First-principles data

Crystal, Symmetry, Theory, Remark, Result
RbKPtC2, P3m1, r²SCAN, -, formation energy -0.2 eV/atom
tetragonal Cs2GeCl5Br, I4mm, PBEsol+D3, -, computed smallest direct gap 1.271 eV
tetragonal Ti4Zn, I4/mmm, r²SCAN, -, lattice constant a 2.889 Å; lattice constant c 19.84 Å; density 5.151 g/cm³; mean distance to the nearest neighbour 2.819 Å; mean distance from Zn to its 12 nearest neighbours 2.816 Å
rhombohedral Nb3Mo3IrAl, R3, r²SCAN+SOC, "doubtful: the average over energy may be far from the value at the Fermi level itself, and can even change the other way", density of states within about 0.2 eV of the Fermi level 1.049 states/eV per atom